First-principles data

[r2SCAN+D3(BJ)] AsP (P2_1/m), Ge_{As} center, 1 of 16 replaced (remark: doubtful: it includes the strain energy of another functional's geometry): substitution energy = 0.20 eV
[HSE12s] MnFe3PdNi (Pm), Au substituting for Pd, 1 in 6 (remark: doubtful: a reported test of magnetic order or of stability may not show what is said of it): net spin moment of the cell = 91.12 μB, largest spin moment on one atom = 4.170 μB
[HSE06 hybrid DFT] La6PS5 (C2/m), (010) surface, 18.6 Å film: calculated band gap = 0.00 eV
[WC] NiCuZnAl (P4mm): density of states within about 0.4 eV of the Fermi level = 0.349 states/eV per atom
[r2SCAN+SOC] MgLa3O (Pm-3m): density of states within about 0.4 eV of the Fermi level = 0.821 states/eV per atom
[r2SCAN meta-GGA] SrP2 (P2_1/c), As_{P} center (site 2 of 3), 1 of 24 replaced: substitution energy = 0.12 eV
[r2SCAN+SOC] Ba7Bi3O2 (I4/mmm), neutral Va_{Ba} center (site 2 of 3), calculated in a cell of 24 atoms: density of states within about 0.4 eV of the Fermi level = 0.046 states/eV per atom
[r2SCAN meta-GGA] ordered GaAlTe2.5Se0.5 (P1) (remark: doubtful): hole mass (harmonic mean over directions) = 0.397 m_e
[HSE06 hybrid DFT] Zn3Ga2Si3N8 (Cmm2): calculated widest gap near the Fermi level = 1.677 eV, calculated gap between filled and empty levels = 1.677 eV
[mBEEF] SrIrCuZn (R3m), (11-20) facet, 8.6 Å slab: density of states within about 0.2 eV of the Fermi level = 0.466 states/eV per atom
[DFT (PBEsol)] Mg2Hf2Ti (I4/mmm), (110) facet, 4.2 Å slab: surface energy = 1.45 J/m2
[DFT (PBEsol)] TaCrMo4 (P2/m): volume = 15.0 Å³/atom
[r2SCAN meta-GGA] MgCuP (P4/nmm), (001) facet, 18.3 Å slab: ionization energy = 2.95 eV
[MACE-MPA-0 (machine-learned potential)] Ir3Co (R-3m): volume = 13.8 Å³/atom
[HSE06 hybrid DFT] Sr3Ca4Zn (P4/mmm), (110) facet, 11.0 Å slab (remark: doubtful: it includes the strain energy of another functional's geometry): surface energy = 0.40 J/m2
[HSE06 hybrid DFT] Y6Ga2Al (P-62m), (10-10) facet, 6.7 Å slab: work function = 2.88 eV
[vdW-DF3-opt1] Sr3SSe2 (P-3m1), (11-20) surface, 10.8 Å film: ionization energy = 4.24 eV
[WC] CoPtCu4 (P-3m1), (10-10) surface, 9.0 Å film: density of states within about 0.2 eV of the Fermi level = 0.712 states/eV per atom, spin polarisation near the Fermi level = -39.31 %, largest spin moment on one atom = 1.671 μB
[HISS] Ti6CuAl5 (Cmmm), neutral Va_{Ti} center (next to 6 Al, 2 Cu and 4 Ti), calculated in a cell of 36 atoms: density of states within about 0.4 eV of the Fermi level = 0.540 states/eV per atom
[r2SCAN meta-GGA] Sr3Nb2O7 (I4/mmm): density of states within about 0.4 eV of the Fermi level = 0.231 states/eV per atom
[SCAN] Pb2SnSeTe2 (P3m1), (11-20) facet, 6.7 Å slab: ionization energy = 4.76 eV
[DD-r2SCANH] NiBiAsO5 (P-1): calculated widest gap near the Fermi level = 4.768 eV, calculated gap between filled and empty levels = 4.768 eV, largest spin moment on one atom = 1.772 μB
[r2SCAN+D3(BJ)] Ti3Nb2CN4 (I4mm): density of states within about 0.4 eV of the Fermi level = 0.383 states/eV per atom
[HSE06 hybrid DFT] CsLiCd3O4 (Cm) (remark: doubtful: it includes the strain energy of another functional's geometry): formation energy = -1.19 eV/atom